DFT results

According to HSE06 hybrid DFT, CsRbBr2 [P4/mmm] has a calculated band gap E_g of 5.46 eV.
At the GW (G0W0 from PBE) level, C [Fd-3m] shows a calculated smallest valence-to-conduction band gap at the same k-point of 7.442 eV. In experiments on C (Fd-3m), the smallest direct gap is 7.4 eV (diamond, 298 K).
At the HSE06@PBE level, a nanosheet of Mo1 Se1 Te1 shows a calculated band gap E_g of 1.66 eV.
At the GFN1-xTB (tight binding) level, B20 CoSi [P213] shows a V/N of 11.5 Å³ per atom.
According to DFT (PBEsol), Mn1 Mo1 P2 [P-6m2, hexagonal] (at p = 3 GPa) has a V/N of 12.9 Å³ per atom.
According to DFT-LDA, CoNiSnSi [P4mm] has a heat of formation of -0.21 eV per atom.
At the DFT-LDA level, K2 Se3 [Cmc2_1, orthorhombic] (biaxially strained by -3% in the (010) plane) (remark: doubtful) shows an effective mass of electrons of 0.56 m₀.
According to DFT (PBE), Pb2HfRuO6 [P4/mmm] (remark: doubtful) has a DOS spin polarization near E_F of -46.13 %.
According to DFT (PBE), ordered Al0.5In0.5N [P4/nmm, tetragonal] has a G_H of 92.46 GPa, a modulus of elasticity (Hill average) of 236.5 GPa, a single-crystal elastic constant C11 of 385.0 GPa, a single-crystal elastic constant C12 of 51.45 GPa and a single-crystal elastic constant C13 of 120.8 GPa.
According to GW (G0W0 from PBEsol), ordered Sn0.2Si0.8C [P3m1, trigonal] has a calculated band gap E_g of 1.59 eV.
At the DFT (PBE) level, Ag1 Cd4 Ga1 O6 [P2/m, monoclinic] shows a heat of formation of -1.14 eV per atom.
According to MACE-MPA-0 (machine-learned potential), Ge2PbC3 [P3m1] (remark: doubtful: it relaxed to a cell whose proportions differ from the given one's by over 8%) has a heat of formation of 0.80 eV per atom.
At the DFT (PBE) level, Br1 Cl1 Ti1 [P4/nmm, tetragonal] (remark: without LO-TO splitting) shows a highest phonon wavenumber at q = 0 (without LO–TO splitting) of 220 cm⁻¹.
According to r2SCAN+D3(BJ), H4 Mg3 O5 [P-3m1, trigonal] (-1% [1-100] uniaxial strain) has a hole conductivity effective mass (directional harmonic mean) of 1.337 m₀, a ΔE vs. the undeformed cell of 0.584 meV atom⁻¹ and a uniaxial stress (+ tensile, − compressive) of -1.896 GPa.
At the SevenNet-0 (machine-learned potential) level, Nb1 O5 Ta1 [Pmn2_1, orthorhombic] ((001) biaxial strain, ε_∥ = +3%, ε_⊥ = 0) shows a ΔE vs. the undeformed cell of 23.02 meV atom⁻¹ and a direction-averaged in-plane stress σ_ip (positive for tension) of 7.643 GPa.
According to DFT (PBE), Hf1 Si4 Ta2 Ti1 [Pmmm, orthorhombic] has a mean density of states in a window of roughly ±0.2 eV centred on E_F of 0.479 states/eV per atom.